Computed values

Q: What does r2SCAN+rVV10 give for monoclinic Ba2PtIn in No. 8?
A: The E_f is -0.6 eV atom⁻¹.

Q: What does DFT-r2SCAN give for a random solid solution of Ta5Ge2.25Ga0.75 in No. 140?
A: The E_f is -0.4 eV atom⁻¹.

Q: What does r2SCAN+rVV10 give for a random solid solution of CuGaS0.5Te1.5 in No. 122?
A: The E_f is -0.4 eV atom⁻¹.

Q: What does r2SCAN+U give for Zn3V4(PO4)6 in P-1?
A: The E_f is -2.5 eV atom⁻¹.

Task: estimate the DFT-r2SCAN result for a random alloy of In0.367Al0.633N in P63mc.
Answer: E_f -1.0 eV atom⁻¹

Task: estimate the DFT-r2SCAN result for rock-salt YN in No. 225.
Answer: E_f -2.0 eV atom⁻¹
In experiments on it, the formation enthalpy is -1.55 eV/atom (fcc, 298 K).

Q: What does DFT-r2SCAN give for B-phase VO2?
A: The E_f is -2.6 eV atom⁻¹.
In the lab, V2O4 (P21/c) shows a formation enthalpy of -342 kcal/mol (298 K).

Q: What does DFT-r2SCAN give for Tb3Pd7P4 in C2/m?
A: The E_f is -1.1 eV atom⁻¹.